Calculated properties

Compound	Symmetry	Theory	E_form [eV atom⁻¹]
Y₂Sc₂Ru₃H₂	No. 139	r2SCAN	-0.52
Ba₂CeO₄	No. 55	PBEsol	-3.06
BaPtSbH	P3m1	r2SCAN+rVV10	-0.82
CaDy4Pd2Bi	I4/mcm	r2SCAN	-0.77
half-Heusler ZrCoSb	-	r2SCAN	-0.77
CuBe₂GaTe₄	No. 121	HSE06+D3	-0.38
ScIr₄In₄	No. 119	r2SCAN	-0.46
MnNi₃Ga₃Si₂	No. 8	r2SCAN	-0.29
BaMo₄As₃	No. 123	r2SCAN	-0.21
LaThNi₂	No. 59	r2SCAN+rVV10	-0.34
Li₂BaSrSb₂	No. 31	r2SCAN+rVV10	-1.13
RaTe	Fm-3m	r2SCAN+rVV10	-1.99